{"compound": "ordered KCd0.5Zn0.5As", "space_group": "P-6m2", "method": "r2SCAN0", "calculated bandgap energy [eV]": 1.34}